Simulation summary

## Rh(111) (clean surface), F atom (bonded to Mo; F-Mo 1.87 Å) of intact adsorbed MoF6, coverage 1.01 per nm²
r2SCAN ΔSCF on r2SCAN+rVV10 geometries results
remark: not checked against measurements
initial-state part of the F 1s shift (relative to F bonded to Mo in gaseous MoF6, after adding the adsorbate-free surface's work function): -2.43 eV